body-centered cubic vanadium, substitutional Y (Y_{V}), 1/32 substitution by DFT (PBEsol) -> energy of substitution 2.45 eV
HgCd₂SSe₂ (P3m1), substitutional As impurity at the Se site (AsSe) (next to 1 Cd and 3 Hg), 1/8 substitution by r2SCAN+D3(BJ)-ATM -> energy of substitution 1.42 eV
ZnCu₂SiSTe₃ (Cm), substitutional As impurity at the Te site (AsTe) (site 1 of 2), 1/12 substitution by DFT (PBEsol) -> energy of substitution 0.50 eV
titanite-type CaGe₂O₅ (C2/c), substitutional Cr impurity at the Ge site (CrGe) (6-fold site), 1/8 substitution by DFT (PBEsol) -> energy of substitution -0.33 eV
CdI2-type palladium ditelluride, substitutional W impurity at the Pd site (WPd), 1/9 substitution by HSE06 hybrid DFT (remark: doubtful: a missing or small moment may come from starting with too little spin, or none) -> energy of substitution 2.73 eV
Zr5CuSb3 (P63/mcm), Li substituting for Cu, 1 in 4 by SevenNet-0 (machine-learned potential) -> energy of substitution 0.50 eV
Hg2PoTe (P4/mmm), Sn substituting for Po, 1 in 8 by r2SCAN meta-GGA (remark: doubtful) -> energy of substitution 0.25 eV
Cr₄Nb₄CN₃ (Amm2), substitutional Cl impurity at the N site (ClN) (site 2 of 2), 1/6 substitution by r2SCAN meta-GGA -> energy of substitution 4.62 eV
mitrofanovite Pt₃Te₄ (R-3m), substitutional Cd impurity at the Pt site (CdPt) (next to 3 Pt and 3 Te), 1/12 substitution by MACE-MPA-0 (machine-learned potential) -> energy of substitution 1.20 eV
Cr₃Mo₄ (I4/mmm), substitutional W impurity at the Cr site (WCr) (8-fold site), 1/15 substitution by HSE06 hybrid DFT -> energy of substitution -0.88 eV
Cu₂PdHf₂ (P4/mbm), substitutional Ni impurity at the Pd site (NiPd), 1/6 substitution by HSE06 hybrid DFT -> energy of substitution 1.33 eV
NbAgCs₂Se₄ (Fddd), substitutional Sn impurity at the Nb site (SnNb), 1/4 substitution by PET-OMat-S (machine-learned potential) -> energy of substitution 2.42 eV
KHgC2N2I (Cmcm), rubidium dopant on a potassium site, 1 out of 6 by HSE06 hybrid DFT -> energy of substitution -0.08 eV
SrB₂S₄ (Cc), substitutional N impurity at the S site (NS) (site 2 of 4), 1/24 substitution by r2SCAN meta-GGA -> energy of substitution 1.64 eV
CoRhMnGe (F-43m), substitutional Pd impurity at the Rh site (PdRh), 1/8 substitution by PET-OMat-S (machine-learned potential) -> energy of substitution 0.52 eV
NaLiY2F8 (Cmcm), Cl substituting for F (next to 1 Na and 2 Y), 1 in 16 by DFT (PBEsol) -> energy of substitution 2.88 eV
Sn₅Ge₇ (P-4m2), substitutional P impurity at the Ge site (PGe) (site 4 of 4), 1/14 substitution by r2SCAN+SOC (remark: doubtful: it includes the strain energy of another functional's geometry) -> energy of substitution 0.38 eV
Hf4TaSe10 (P-1), Ti substituting for Hf (site 1 of 2), 1 in 8 by PET-MAD-S 1.6 (machine-learned potential) (remark: doubtful: it includes the strain energy of another functional's geometry) -> energy of substitution 0.76 eV
InGaAl2P4 (Pmm2), Ru substituting for Ga, 1 in 4 by r2SCAN meta-GGA -> energy of substitution 2.07 eV
InBiO2 (R-3m), Pb substituting for In, 1 in 7 by HSE06 hybrid DFT (remark: doubtful) -> energy of substitution 1.85 eV
Ru₂SrBGe₂ (P4/mmm), substitutional K impurity at the Sr site (KSr), 1/4 substitution by r2SCAN+SOC (remark: doubtful: it includes the strain energy of another functional's geometry) -> energy of substitution 1.52 eV
chalcopyrite cadmium silicon arsenide (I-42d), substitutional Fe impurity at the Cd site (FeCd), 1/8 substitution by PET-OMat-S (machine-learned potential) -> energy of substitution 1.28 eV
Mg2Pt9Ag (P4/mmm), Zn substituting for Mg, 1 in 4 by vdW-DF-C09 (remark: doubtful: it includes the strain energy of another functional's geometry) -> energy of substitution 0.91 eV
MgCaGe (P4/nmm), substitutional P impurity at the Ge site (PGe), 1/8 substitution by DFT-LDA (remark: doubtful: it includes the strain energy of another functional's geometry) -> energy of substitution -0.45 eV
CsH₂I (Pmmn), substitutional S impurity at the I site (SI), 1/8 substitution by PBEsol+D3(BJ) (remark: doubtful: it includes the strain energy of another functional's geometry) -> energy of substitution 2.88 eV
Al₂Pd (Fm-3m), substitutional Li impurity at the Al site (LiAl), 1/32 substitution by HSE06 hybrid DFT (remark: doubtful) -> energy of substitution 0.86 eV
Sn₄Cu₃AgNi₈ (P4/mmm), substitutional As impurity at the Sn site (AsSn) (next to 4 Ag, 2 Cu and 8 Ni), 1/8 substitution by PET-OMat-S (machine-learned potential) -> energy of substitution 0.31 eV
tetragonal strontium titanate (I4/mcm), substitutional Li impurity at the Ti site (LiTi), 1/8 substitution by r2SCAN meta-GGA -> energy of substitution 10.67 eV
In3GaP2Sb2 (P1), Sn substituting for Sb (site 2 of 2), 1 in 8 by DFT (PBEsol) -> energy of substitution 0.58 eV
ilmenite-type magnesium metagermanate, substitutional Pb impurity at the Mg site (PbMg), 1/8 substitution by DFT (PBEsol) -> energy of substitution 5.63 eV
SnAuSb₂ (I-42d), substitutional Si impurity at the Sn site (SiSn), 1/8 substitution by BEEF-vdW (remark: doubtful: it includes the strain energy of another functional's geometry) -> energy of substitution 0.47 eV
GaBNP (Pmc2₁), substitutional Al impurity at the B site (AlB), 1/8 substitution by HSE06 hybrid DFT (remark: doubtful: it includes the strain energy of another functional's geometry) -> energy of substitution -0.91 eV